DFT results

- Zn grain-boundary diffusion in fcc Rh along the Σ5 (310)[001] symmetric tilt boundary: DFT (r2SCAN) (remark: this method missed its lab check) segregation energy relative to the most stable site in bulk Rh (negative = favourable) -0.14 eV